DFT results

Al₂Cu (space group I4/mcm), Rh dissolved, chemical-potential range limited by precipitation of the pure elements or by vacancies forming spontaneously, without other compounds as competing phases; r2SCAN meta-GGA (remark: this method missed its lab check; this route is in doubt); activation energy for Al-vacancy-mediated diffusion at equilibrium under Cu-rich conditions, referenced to the most stable site 2.63 eV; equilibrium activation energy for diffusion by the Al vacancy mechanism, relative to its most stable site (Al-rich limit) 3.59 eV
amorphous-phase InGaZnO₄, Ga atom (bonded to 4 O; 3.55 Å from the defect) at an O vacancy holding one H (charge +1; as H on metal; the missing O was bonded to 1 Ga and 3 Zn; nearest metals Zn at 1.8 Å, Zn at 1.9 Å, Zn at 2.6 Å, Ga at 3.0 Å and In at 3.4 Å); r2SCAN meta-GGA (remark: not checked against measurements; a learned potential made the glass; without the cell's charged background, about 0.2 eV higher per unit of positive charge; with the core hole its sign may differ); initial-state contribution to the Ga 1s binding energy shift from the average over Ga atoms in the defect-free film 0.06 eV; defect-induced initial-state shift in the Ga 1s binding energy of the same atom -0.15 eV